Task: estimate the PBEsol result for In2PAs [I-42d].
Answer: unit-cell parameter a 5.977 Å, lattice parameter c 11.94 Å, density 5.223 g/cm^3 and average nearest-neighbor distance 2.569 Å

Task: estimate the PBEsol result for Ti4V3MoN4 [Pmm2, #25] (+1.5% biaxial strain in the (010) plane).
Answer: unit-cell parameter a 3.986 Å, b-axis length 4.160 Å, lattice parameter c 8.648 Å, density 5.747 g/cm^3, average nearest-neighbor distance 1.990 Å and distance from nitrogen to the closest atom in its first coordination shell 1.947 Å

Q: What does PBEsol give for ordered Ga0.75Al0.25As [Pm, #6] (-1% biaxial strain in the (001) plane)?
A: The unit-cell parameter a is 6.870 Å, the b-axis length is 3.975 Å, the lattice parameter c is 13.27 Å, the density is 4.912 g/cm^3, the average nearest-neighbor distance is 2.443 Å and the distance from gallium to the closest atom in its first coordination shell is 2.443 Å.

Task: estimate the PBEsol result for In3AlP4 [Pmmm].
Answer: unit-cell parameter a 3.679 Å, b-axis length 3.836 Å, lattice parameter c 11.26 Å, density 5.177 g/cm^3 and average nearest-neighbor distance 2.681 Å

Q: What does PBE give for copper indium oxide (CuInO2) [R3m, #160] (-1.5% uniaxial strain along [11-20])?
A: The unit-cell parameter a is 3.498 Å, the lattice parameter c is 16.36 Å, the density is 6.131 g/cm^3, the average nearest-neighbor distance is 2.058 Å, the distance from indium to the closest atom in its first coordination shell is 2.119 Å and the maximum distance from In to its first-shell neighbors is 2.142 Å.

Q: What does rev-vdW-DF2 give for Ge4SSeTe2 [Pm, #6] (Pm order with 33% unlike pairs)?
A: The unit-cell parameter a is 4.468 Å, the b-axis length is 4.015 Å, the lattice parameter c is 11.28 Å, the density is 5.398 g/cm^3 and the average nearest-neighbor distance is 2.590 Å.

Task: estimate the PBEsol result for ordered Mg0.25Zn0.75O [P3m1, #156] (-1.2% biaxial strain in the (0001) plane).
Answer: unit-cell parameter a 3.212 Å, lattice parameter c 20.98 Å, density 5.037 g/cm^3, average nearest-neighbor distance 1.964 Å, distance from oxygen to the closest atom in its first coordination shell 1.951 Å and maximum distance from O to its first-shell neighbors 1.977 Å

Q: What does PBEsol give for Sc2InGaO6 [R3, #146] (-1.5% biaxial strain in the (0001) plane)?
A: The unit-cell parameter a is 5.221 Å, the lattice parameter c is 14.21 Å, the density is 5.503 g/cm^3, the average nearest-neighbor distance is 2.003 Å, the distance from indium to the closest atom in its first coordination shell is 2.099 Å and the maximum distance from In to its first-shell neighbors is 2.249 Å.